Computed values

## 4H-SiC (space group P6_3mc, #186), calcium at the silicon position (Ca_{Si}), 4H, Si(k) site, charge state +1, 3 unpaired electrons
HSE06 (partly with r²SCAN force constants) + T-matrix results
remark: not checked against measurements; the defect's scattering is probably a little low; a weak resonance can come from the cell's size; leaves out scattering by the defect's spin or reorientation; from a small supercell, whose images affect the defect strongly
resonant phonon-scattering frequency: 3.9 THz

## amorphous In2O3, In atom (bonded to 5 O; 3.60 Å from the defect) at interstitial H (charge -1; as a hydroxyl; nearest metals In at 2.7 Å, In at 2.8 Å, In at 2.9 Å, In at 3.0 Å and In at 3.1 Å)
DFT (r2SCAN) results
remark: such values missed their lab check, which had only other elements; a learned potential made the glass; it may ionize in a larger cell; metals trap two of the electrons, and in HSE06 such forms are almost never as stable as charge +1
quadrupole coupling C_Q of ¹¹⁵In: -197 MHz
field-gradient asymmetry η: 0.77

## a-InGaO (In:Ga = 1:2), O atom (bonded to 1 In and 2 Ga; 3.77 Å from the defect) at interstitial H (charge +1; as a hydroxyl; nearest metals Ga at 2.4 Å, Ga at 2.5 Å, In at 2.6 Å, In at 2.9 Å and In at 3.1 Å)
DFT (r2SCAN) results
remark: such values missed their lab check; a learned potential made the glass
quadrupole coupling C_Q of ¹⁷O: 6.52 MHz
field-gradient asymmetry η: 0.24

## isolated neutral Fe–Bi atom pair, lowest electronic state found, unrestricted calculation
scalar-relativistic LDA results
remark: unlike r2SCAN's
net number of unpaired spins (0.4 Å apart): 1
net number of unpaired spins (0.7 Å apart): 1
net number of unpaired spins (0.9 Å apart): 1
net number of unpaired spins (1.2 Å apart): 1
net number of unpaired spins (1.4 Å apart): 1
net number of unpaired spins (1.5 Å apart): 1

## beta-Si3N4, oxygen–carbon defect pair (O_{i}–C_{N}), charge +2, spin 1/2, on the N site with 3 Si at a mean 1.73 Å, about C1 symmetry, nucleus: C with 1 O at 1.38 Å, 1 N at 1.46 Å and 1 Si at 1.85 Å, part of the defect and with the most spin
r²SCAN on HSE06 geometries results
remark: in a test radical the isotropic part was over 25% off the all-electron value
isotropic ¹³C hyperfine coupling a: 182 MHz
axial ¹³C hyperfine coupling b (A∥ = a + 2b): 80.4 MHz

## gas-phase reaction Bi(NMe2)2 → Bi(NMe2) + NMe2
a collision-limit estimate on ωB97M(2)//PBE0-D3(BJ) results
remark: not checked against measurements; a ground state's spin is unsure
log10 of an upper bound on the high-pressure rate constant in s⁻¹ (200 °C): 3.8
log10 of an upper bound on the high-pressure rate constant in s⁻¹ (300 °C): 6.6
log10 of an upper bound on the high-pressure rate constant in s⁻¹ (400 °C): 8.5

## a-InGaO (In:Ga = 3:1), In atom (bonded to 6 O; 2.62 Å from the defect) at interstitial H (charge -1; as a hydroxyl; nearest metals In at 2.6 Å, In at 2.6 Å, In at 2.6 Å, In at 2.8 Å and In at 3.1 Å)
DFT (r2SCAN) results
remark: such values missed their lab check, which had only other elements; a learned potential made the glass; it may ionize in a larger cell; metals trap two of the electrons, and in HSE06 such forms are almost never as stable as charge +1; includes a lasting rearrangement of the glass
quadrupole coupling C_Q of ¹¹⁵In: -148 MHz
field-gradient asymmetry η: 0.83

## Zr2PdSb3 (space group P-4m2, #115), r2SCAN-optimized geometry
r²SCAN + spin-orbit coupling + Boltzmann transport with a constant mean free path results
remark: the same calculation in r2SCAN missed its lab check; a component's sign depends on the scattering that is assumed; so anisotropic that a polycrystal's value can lie far from the mean
ordinary weak-field Hall coefficient at 295 K (negative if electron-like) (field along a): 4.76 ×10⁻¹⁰ m³/C
ordinary weak-field Hall coefficient at 295 K (negative if electron-like) (field along c): 1.80 ×10⁻¹⁰ m³/C
ordinary weak-field Hall coefficient at 295 K (negative if electron-like) (averaged over directions): 3.77 ×10⁻¹⁰ m³/C

## ZnSe, hafnium at the zinc position (Hf_{Zn})
hybrid DFT (HSE06) results
zero phonon line (hole capture at charge +1): 1.76 eV
relaxation energy (hole capture at charge +1): 0.31 eV
mean phonon energy (hole capture at charge +1): 25 meV
lower bound on the Huang Rhys factor (hole capture at charge +1): 12.5
classical barrier to nonradiative capture (hole capture at charge +1): 1.70 eV
emission peak if radiative (hole capture at charge +1): 1.45 eV

## isolated neutral Ne–Na atom pair, lowest state found, referenced to the free atoms
scalar-relativistic MP2 results
remark: not checked against measurements
interaction energy (0.1 Å apart): 8369.2 eV
interaction energy (0.125 Å apart): 5875.7 eV
interaction energy (0.15 Å apart): 4343.3 eV
interaction energy (0.2 Å apart): 2630.4 eV
interaction energy (0.25 Å apart): 1712.7 eV
interaction energy (0.3 Å apart): 1148.7 eV

## pristine NiSi(010) in the Pnma setting, where b is the smallest lattice parameter, reaction BuSH → C4H9S* + H* (by C-H scission; BuSH = butanethiol), 1.13 nm² surface unit cell
r²SCAN+rVV10 results
remark: not checked against measurements; the slab has a lower form
reaction energy (from the separated reactants to the adsorbed products): -0.40 eV

## a-InZnO (In:Zn = 1:3), Zn atom (with a share of the trapped electrons; neighbours O at 1.98, 2.06 and 2.07 Å; nearest metal Zn at 2.61 Å; 1.7 Å from the defect) at an O vacancy (charge 0; the missing O was bonded to 1 In and 3 Zn; nearest metals Zn at 1.7 Å, Zn at 1.8 Å, In at 2.0 Å, Zn at 2.4 Å and In at 3.3 Å)
HSE06 on r²SCAN geometries results
remark: such values missed their lab check; a learned potential made the glass
quadrupole coupling C_Q of ⁶⁷Zn: 11.3 MHz
field-gradient asymmetry η: 0.70

## the reaction C2H5* + O* → C2H4* + OH* on W(110)
optB88-vdW//rev-vdW-DF2 results
remark: the same calculation in rev-vdW-DF2 missed its lab check
activation barrier from the separately adsorbed reactants: 1.35 eV

## amorphous Ga-Zn oxide (Ga:Zn = 1:2), Ga atom (bonded to 4 O; to 5 O without the defect; 2.59 Å from the defect) at interstitial H (charge -1; as a hydroxyl; nearest metals Zn at 2.3 Å, Zn at 2.4 Å, Ga at 2.6 Å, Ga at 2.6 Å and Ga at 2.9 Å)
DFT (r2SCAN) results
remark: not checked against measurements; a learned potential made the glass; metals trap two of the electrons, and in HSE06 such forms are almost never as stable as charge +1; without the cell's charged background, about 0.2 eV higher per unit of positive charge; with the core hole its sign may differ
initial-state Ga 1s binding-energy shift (relative to its element's mean in the defect-free film): 0.10 eV
initial-state Ga 1s binding-energy shift (relative to the same atom without the defect): -0.36 eV

## α-cristobalite SiO2(101) with 4.9 single silanols per nm², reaction O-H* + HfCp2Me2 → O-Hf(C5H5)2Me* + CH4 (first ligand exchange), 1.63 nm² cell
RPBE//r²SCAN+rVV10 results
remark: not checked against measurements
adsorption energy before reaction (negative if bound): 0.28 eV
reaction energy (from the separated reactants to the separated products): -1.71 eV
reaction energy (from the separated reactants to the adsorbed products, before desorption): -1.60 eV
desorption energy of the gaseous product: -0.10 eV

## Ta((CH3)3CN)(N(CH3)2)3 adsorbed on Al-terminated Al3Ta(110)
rev-vdW-DF2 results
zero-point energy change on adsorption: 0.12 eV
net Bader charge on the adsorbate: -1.50 e
work function change on adsorption (one adsorbate per 1.86 nm²): -0.76 eV
highest harmonic wavenumber of the adsorbate: 3071 cm-1